Computed values

water-induced Ge–O bond scission in the SiGe-oxide model cluster Ge(OH)3-OSiH3 in aqueous media, no additional explicit H2O molecules, 1 mol/L etchant, direct route without an adduct by DLPNO-CCSD(T)/CBS//B3LYP-D4 plus ωB97M-V/SMD solvation (remark: this method missed its lab check) => ΔG‡ at 25 °C (maximum rise in G from the reactants or any prior minimum) 122.1 kJ/mol, log10 of the per-bond transition state theory rate in s⁻¹ at 25 °C in pure H2O -8.6
Si-C bond of Si(OH)3-CH2F cleaved by water in aqueous solution (a cluster model of an as-made or plasma-treated low-k film), microsolvated by 3 additional waters, in pure water, associative channel, not the lowest located by LC-ωPBE-D3(BJ)/SMD//B3LYP-D4 (remark: this method missed its lab check) => ΔG‡ at 25 °C (maximum rise in G from the reactants or any prior minimum) 189.2 kJ/mol
the aqueous oxidation of the In-As bond of In(OH)2(H2O)-AsH2 (a cluster model of InAs) by H2O2, 1 further explicit water, etchant at 1 mol/L, an alternative to the lowest path found, multistep oxidation by ωB97M-V/C-PCM//B3LYP-D4 (remark: this method missed its lab check; probably too high, as this functional overestimates saddles with a long O-O bond; the metal has fewer neighbors than in many solids, so may react far more easily than its film; the metal may hold too few waters; ωB97M-V's barriers on metals are below measured ones) => ΔG‡ at 25 °C (maximum rise in G from the reactants or any prior minimum) 130.8 kJ/mol
the aqueous cleavage of the Sn-O bond of Sn(OH)3-OSn(OH)2CH3 (a cluster model of a tin-oxo resist) by HF, 3 further explicit waters, etchant at 1 mol/L, an alternative to the lowest path found, a path on which the metal first binds the new group by LC-ωPBE-D3(BJ)/SMD//B3LYP-D4 (remark: this method missed its lab check; the metal has fewer neighbors than in many solids, so may react far more easily than its film; the metal may hold too few waters; ωB97M-V's barriers on metals are below measured ones; forms with a further bridge, which can be much lower, were left out) => ΔG‡ at 25 °C (maximum rise in G from the reactants or any prior minimum) 36.9 kJ/mol
breaking of the silicon-silicon bond in Si(OH)3-Si(SiH3)3 (a molecular model of silicon) by the OH⁻ ion in water, associative attack at 1 molar etchant, with 3 more water molecules included explicitly by ωB97M-V/C-PCM//B3LYP-D4 (remark: this method missed its lab check) => ΔG‡ at 25 °C (maximum rise in G from the reactants or any prior minimum) 50.2 kJ/mol, decadic logarithm of the Eyring–Polanyi rate per bond in s⁻¹ at 25 °C with etchant at 1 mol dm⁻³ 4.0
the aqueous cleavage of the Si-C bond of Si(OH)F2-CH2SiH3 (a cluster model of SiC or SiCO) by HF with H3O⁺, 3 further explicit waters, etchant at 1 mol/L, its parts already together, associative path by LC-ωPBE-D3(BJ)/SMD//B3LYP-D4 (remark: this method missed its lab check) => ΔG‡ at 25 °C (maximum rise in G from the reactants or any prior minimum) 150.2 kJ/mol, log10 of the reaction rate per bond in 1/s from the Eyring equation at 25 °C with the preassociated etchant complex at 1 M -13.5
aqueous cleavage of the Si-Si bond of Si(OH)3-SiH2BH3⁻ (a cluster model of boron-doped silicon) by OH⁻, associative attack at 1 molar etchant, with 3 more water molecules included explicitly by LC-ωPBE-D3(BJ)/SMD//B3LYP-D4 (remark: this method missed its lab check; continuum solvation is poor at so high a charge) => ΔG‡ at 25 °C (maximum rise in G from the reactants or any prior minimum) 97.7 kJ/mol, decadic logarithm of the Eyring–Polanyi rate per bond in s⁻¹ at 25 °C with etchant at 1 mol dm⁻³ -4.3
breaking of the Ga-O bond in a cluster model of Ga2O3, GaCl2(H2O)-OGa(OH)2(H2O), on reaction with HCl in the aqueous phase, with 3 extra waters treated explicitly, 1 mol L⁻¹ preassembled etchant, metal first coordinates the incoming group by PBE0-D3(BJ)/SMD//B3LYP-D4 (remark: this method missed its lab check; the metal has fewer neighbors than in many solids, so may react far more easily than its film; the metal may hold too few waters; ωB97M-V's barriers on metals are below measured ones; forms with a further bridge, which can be much lower, were left out) => ΔG‡ at 25 °C (maximum rise in G from the reactants or any prior minimum) 42.2 kJ/mol, log10 of the reaction rate per bond in 1/s from the Eyring equation at 25 °C with the preassociated etchant complex at 1 M 5.4